First-principles data

| crystal | space group | functional | mean Bader charge (Ba) [e] | mean Bader charge (Lu) [e] | mean Bader charge (W) [e] | mean Bader charge (O) [e] |
|---|---|---|---|---|---|---|
| Ba$_{3}$Lu$_{2}$O$_{9}$W | #164 | r2SCAN meta-GGA | 1.59 | 2.16 | 3.13 | -1.36 |